DFT (r2SCAN) gives monoclinic Ba4AsSe2I in P2/m, monoclinic a hole mass (harmonic mean over directions) of 0.553 m_e.
DFT-LDA predicts that Ca2ZnO3 in Pnma (remark: doubtful) has a hole mass (harmonic mean over directions) of 1.262 m_e.
r2SCAN+SOC gives monoclinic Sc2SnSeS3 in Cm, monoclinic a hole mass (harmonic mean over directions) of 0.577 m_e and an energy of mixing from Sc2SnSe4 and Sc2SnS4 in the C2/m structure of -3.775 meV/atom.
DFT (PBEsol) gives rhombohedral PbHg2ZnTe4 in R3m, rhombohedral a hole mass (harmonic mean over directions) of 0.431 m_e.
DFT (r2SCAN) predicts that orthorhombic K4Be4AsP3 in Imm2, orthorhombic has a hole mass (harmonic mean over directions) of 0.399 m_e.
vdW-DF2 gives rhombohedral KHBr2 in R-3m, rhombohedral (remark: doubtful: it relaxed to a cell whose proportions differ from the given one's by over 8%) a hole mass (harmonic mean over directions) of 2.136 m_e, an elastic constant C11 of 11.34 GPa, an elastic constant C12 of 11.47 GPa, an elastic constant C13 of 13.95 GPa and an elastic constant C33 of 31.17 GPa.
DFT-LDA predicts that rhombohedral Cd3PbSeTe3 in R3m, rhombohedral has a hole mass (harmonic mean over directions) of 0.430 m_e.
DFT (PBEsol) gives HgZn3S2Se2 in Pm a hole mass (harmonic mean over directions) of 0.243 m_e, a shear modulus (Hill average) of 25.51 GPa, a Young's modulus (Hill average) of 67.83 GPa, a Poisson's ratio (Hill average) of 0.330 and a longitudinal speed of sound in a polycrystal of 4.165 km/s.